First-principles data

| formula | space group | method | shear modulus [GPa] | Young's modulus [GPa] | observed |
|---|---|---|---|---|---|
| 10H-silicon carbide | #156 | r2SCAN+rVV10 | 201 | 467 | SiC (α, P63mc): shear modulus 200 GPa, Young's modulus 490 GPa (single crystal, whisker, tensile modulus along whisker axis) |
| Ga9Ge2BiAs6 | #44 | r2SCAN | 35 | 88 | - |
| ZnIn2SnN4 | #82 | r2SCAN+rVV10 | 60 | 159 | - |
| V9W3Fe4Sb2 | #44 | r2SCAN | 70 | 180 | - |
| Cd4Ta2O9 | P-3c1 | r2SCAN | 35 | 97 | - |
| Mn4SiB4 | #71 | r2SCAN | 165 | 395 | - |
| Sr2Bi2O2S3 | #12 | r2SCAN | 25 | 63 | - |
| HfZr3Fe6Al2 | #8 | r2SCAN | 79 | 197 | - |